Simulation summary

* ZrSrO3 (001) in C2/c, 11.1 Å thick film: DFT-PBEsol valence band maximum below the vacuum level 5.25 eV